Calculated properties

rhombohedral rubidium dichloroiodate (RbICl2) [R-3m]
functional: r2SCAN+rVV10
averaged effective mass of the heavier carrier type (electron or hole): 1.37 m0
ratio of the larger to the smaller of the average electron and hole effective masses: 1.16